formula & symmetry & theory & remark & formation energy referenced to the R3m phases of Mn$_{2}$Fe$_{2}$Ni and Mn$_{2}$Fe$_{2}$Co [meV/atom] \\
\hline
NiCo$_{2}$Fe$_{6}$Mn$_{6}$ & No. 8 & HSE06 hybrid DFT & doubtful: it includes the strain energy of another functional's geometry & 5.372 \\